Computed values

| Compound | System | Theory | Silicon-silicon distance at the transition state for the bond the reaction forms [Å] | TS bond length of the new Si-H bond [Å] | Si-Si distance at the transition state (a bond that the reaction breaks) [Å] | Saddle-point distance R(Si···H) of the bond broken in the reaction [Å] | Transition-state ν$_{imag}$ (lower bound) [1/cm] |
|---|---|---|---|---|---|---|---|
| hydrogen-terminated Si(001)-2×1 surface | reaction Si(SiH3)4(g) + H* → Si(SiH3)3* + SiH4(g) (exchange with a surface group; the two bonds swap partners) at a surface Si atom, 2.36 nm² cell | r2SCAN+rVV10 | 2.80 | 1.72 | 2.57 | 1.66 | 323 |